{"formula": "amorphous In-Ga oxide (In:Ga = 1:2)", "case": "Ga atom (bonded to 5 O; to 4 O without the defect; 2.50 Å from the defect) at interstitial H (charge -1; as a hydroxyl; nearest metals Ga at 2.5 Å, In at 2.6 Å, Ga at 2.6 Å, In at 2.8 Å and Ga at 2.9 Å)", "xc": "LAK on r²SCAN geometries", "remark": "such values missed their lab check; a learned potential made the glass; metals trap two of the electrons, and in HSE06 such forms are almost never as stable as charge +1; includes a lasting rearrangement of the glass", "⁷¹Ga quadrupolar coupling constant C_Q [MHz]": -13.8}
{"formula": "clean (110)-oriented RuAl surface", "case": "C atom (bonded to 3 H and C; one of 2 alike) of intact adsorbed SiH3(NEt2), adsorbed at a surface density of 1.00 × 10¹⁴ per cm²", "xc": "RPBE ΔSCF on r²SCAN+rVV10 geometries", "remark": "its lab check passed, but had no case like this; at best metastable, as a reacted form is lower", "BE(C 1s) relative to the Fermi edge with single-line experimental calibration [eV]": 284.91}
{"formula": "4H-silicon carbide", "case": "nitrogen–phosphorus complex (N_C–P_C), 4H polytype, charge +1, spin 1/2, on the hexagonal site of C and the hexagonal site of C, about C1 symmetry, nucleus: Si with 3 C at 1.87 to 1.89 Å and 1 N at 1.90 Å, 2.74 Å from the atom with the most spin", "xc": "HSE06", "remark": "sensitive to the k-mesh", "integrated spin magnetization in the atom's Voronoi volume [electrons]": 0.089, "net p-electron spin within the atom's projector augmented-wave sphere [electrons]": 0.013, "d-projected spin magnetization within the atom's PAW sphere [electrons]": 0.015}
{"formula": "Cl transfer from Al(N(CH3)2)2Cl* to the Al-terminated γ-TiAl(110) surface to give Al(N(CH3)2)2* and Cl*", "xc": "optB88-vdW//rev-vdW-DF2", "remark": "this method puts whole depositions too far uphill", "surface reaction energy ΔE, each adsorbate in its own cell [eV]": 0.37}
{"formula": "amorphous In-Zn-O with In:Zn = 1:3", "case": "O atom (bonded to 4 Zn; 3.73 Å from the defect) at interstitial H (charge -1; as H on metal; nearest metals Zn at 1.7 Å, Zn at 1.7 Å, Zn at 2.5 Å, Zn at 2.7 Å and Zn at 2.8 Å)", "xc": "r2SCAN", "remark": "not checked against measurements; a learned potential made the glass; usually not the lowest form at this charge; without the cell's charged background, about 0.2 eV higher per unit of positive charge; with the core hole its sign may differ", "O 1s binding energy shift in the initial-state approximation, relative to the O mean in the pristine film [eV]": 0.06, "initial-state O 1s core-level binding energy shift relative to the same atom in the defect-free structure [eV]": 0.05}
{"formula": "a-SiC:H with 42 at.% H (modeled as Si40C44H60)", "case": "reaction Si-Si + HCl → Si-Cl + H-Si of one molecule with one Si-Si bond, one site selected for a low-lying transition state, d(Si–Si) = 2.28 Å, attacked Si with 2 C and 2 Si neighbors, leaving Si with 3 C and 1 Si, ∠ at the latter = 103°, 112° and 117° from this bond", "xc": "r²SCAN+rVV10", "remark": "the glass is a bond-switching model", "zero-point correction ΔE_ZPE for the intact molecule adjacent to the bond before reaction (vs. isolated molecule and pristine glass) [eV]": 0.05}
{"formula": "clean (110) face of TiO2 in the rutile structure", "case": "Hf atom (in Cl3Hf; bonded to 3 Cl, and to 3 O of the surface) of the adsorbed product of the step HfCl4 → HfCl3* + Cl*, adsorbed at a surface density of 0.87 × 10¹⁴ per cm²", "xc": "HSE06 ΔSCF on r²SCAN+rVV10 geometries", "remark": "its lab check passed, but had no case like this; its calibration, in a metal, may not carry over; the product may have lower forms; less sure for a transition metal in a compound", "binding energy Eb of the hafnium 4f7/2 level with respect to the vacuum level of the surface without adsorbates (calibrated to one measured line) [eV]": 22.61}
{"formula": "TiN(111), with a full layer of NH in the places of the next N", "case": "band of the bend of NH bonded to three Ti (the highest in wavenumber of 3 such; 3 modes per cell), simulation cell of 0.9 nm²", "xc": "rev-vdW-DF2", "remark": "not checked against measurements; an idealized termination", "surface-normal component of the infrared intensity per cell [km/mol]": 0.0}
{"formula": "180° domain wall of (010) orientation in HfO2 in its polar orthorhombic Pca2_1 structure", "case": "tetragonal mode not reversed, polar layers unshifted, strain ⊥ P: 0% along a, +3% along b", "xc": "r²SCAN+rVV10", "remark": "not checked against measurements", "domain wall energy density [mJ/m²]": 344.2, "change in polarization across the wall, with oxygen staying in its cation tetrahedron [μC cm⁻²]": 99.9, "domain-wall expansion (wall-normal) [pm]": 8}
{"formula": "D022 NbPd3", "sg": "I4/mmm", "case": "(101) surface orientation, in-plane transport direction orthogonal to [010], no grain boundaries, purely diffuse surface scattering", "xc": "r²SCAN + a Boltzmann size-effect model", "remark": "not checked against measurements; its bulk resistivity comes from a calculation that missed its lab check", "resistivity at 295 K for a film thickness of 5 nm [μΩ-cm]": 36.8, "resistivity at 295 K for a film thickness of 10 nm [μΩ-cm]": 27.8, "resistivity at 295 K for a film thickness of 20 nm [μΩ-cm]": 22.8}
{"formula": "HZO (HfZrO4)", "sg": "Pc", "case": "aluminum–vacancy complex (Al_Hf–V_O), polar orthorhombic phase, Hf and Zr in alternate (001) planes, charge +2, spin 1/2, on the O site with 2 Hf and 2 Zr at a mean 2.19 Å, about C1 symmetry, nucleus: Zr with 7 O at 2.01 to 2.36 Å, 2.36 Å from the atom with the most spin", "xc": "r²SCAN on HSE06 geometries", "⁹¹Zr nuclear quadrupole coupling constant (NQCC) [MHz]": -44.4, "integrated spin magnetization in the atom's Voronoi volume [electrons]": -0.006}
{"formula": "zincblende GeSi", "case": "erbium at the silicon position", "xc": "r²SCAN with HSE06 band edges", "remark": "not converged with the cell's size; a charge may not be stable; this method missed its lab check on levels", "zero-phonon line (ZPL) for electron capture at q = 0 [eV]": 0.61, "Franck–Condon shift for electron capture at charge 0 [eV]": 0.25, "average phonon energy ⟨ħω⟩ for electron trapping at a defect of charge 0 [meV]": 17, "lower-bound Huang-Rhys factor for capture of an electron by the defect with charge 0": 14.6, "classical electron capture barrier ΔEb (initial charge 0) [eV]": 0.14, "luminescence band width at 300 K for capture of an electron by the defect with charge 0 [eV]": 0.27}
{"formula": "isolated neutral Kr–In atom pair", "case": "ΔE = E_pair − ΣE_atom, lowest electronic state identified", "xc": "scalar-relativistic r²SCAN", "remark": "not checked against measurements", "interaction energy ΔE_int at 2.2 Å [eV]": 2.722, "interaction energy ΔE_int at 2.4 Å [eV]": 1.359, "interaction energy ΔE_int at 2.6 Å [eV]": 0.659, "interaction energy ΔE_int at 2.8 Å [eV]": 0.299, "interaction energy ΔE_int at 3 Å [eV]": 0.118, "interaction energy ΔE_int at 3.25 Å [eV]": 0.018}
{"formula": "single N-for-O substitution in amorphous-phase InGaZnO4", "case": "original O-site coordination: 1 Zn + 3 In at 1.91, 2.16, 2.16 and 2.29 Å, respectively", "xc": "DD-PBE0", "remark": "a learned potential made the glass; not checked against measurements, and a related check on crystals missed; one site in one model", "O-vacancy filling reaction energy vs. ½N2 (q_empty = 0, q_filled = -1, EF at CBM, favorable below zero) [eV]": -0.15, "O-vacancy filling reaction energy vs. ½N2 (q_empty = +2, q_filled = -1, EF at CBM, favorable below zero) [eV]": -1.87}
{"formula": "otherwise unpassivated GaN(10-10) surface", "case": "reaction CH3* + H* → CH4(g) (recombinative desorption) at two bonded surface atoms (Al-CH3 and N-H), surface supercell of 1.32 nm²", "xc": "RPBE//r²SCAN+rVV10", "remark": "r2SCAN+rVV10 missed its lab check on barriers", "activation energy barrier (Ea) [eV]": 1.89}
{"formula": "gaseous Cu(nacnac)(CO)", "case": "name: carbonyl(N,N'-dimethyl-2,4-pentanediiminato)copper", "xc": "ωB97M-V//ωB97X-D3(BJ)", "remark": "more diffuse functions might bind the anion more; the ion is at best metastable", "contribution of carbon 2p atomic orbitals to the molecular orbital holding the excess electron in the relaxed anion [%]": 62, "contribution of oxygen 2p atomic orbitals to the molecular orbital holding the excess electron in the relaxed anion [%]": 20, "contribution of copper 3d atomic orbitals to the molecular orbital holding the excess electron in the relaxed anion [%]": 4, "proportion of the added electron's orbital lying outside the occupied shells of the free atoms at the optimized anion geometry [%]": 15, "rms radius of the added electron's orbital at the anion equilibrium geometry [Å]": 2.1}